DFT results

We ran TASK on an O vacancy with 2 N in place of 2 O beside it near the interface of monoclinic HfO2(001) on amorphous SiO2 (0.2 Å from interface 1 in m-HfO$_2$) (remark: one site in one model; a metastable level in HSE06; the defect moves or rebonds away from this site; includes a wider rearrangement of the stack; the same calculation in HSE06 missed its lab check) and found that its E(+1/0) − E$_v$, m-HfO$_2$ is 1.83 eV, its E(0/-1) − E$_v$, m-HfO$_2$ is 4.96 eV and its E(-1/-2) − E$_v$, m-HfO$_2$ is 3.82 eV.